Computed values

V₂Se₃ (vanadium selenide) (#2) / PBEsol (remark: not the ground state) / mean atomic volume: 17.6 Å³/atom
Ta₂Ti₃C₅ (tantalum titanium carbide) (#166), neutral Ti vacancy (V_Ti) (site 2 of 2), 40-atom cell / HSE06 / N(E) within ~0.4 eV of E_F: 0.196 states/eV per atom
PdCoLa₂Ge₂N₂ (#115) / PBEsol / mean atomic volume: 16.3 Å³/atom
Rb₂MnBr₄ (rubidium manganese bromide) (#139), substitutional Cl impurity at the Br site (Cl_Br) (next to 1 Mn), 1 in 16 / r2SCAN / cell spin magnetic moment: 0.000 μ_B / largest local magnetic moment (spin contribution): 4.550 μ_B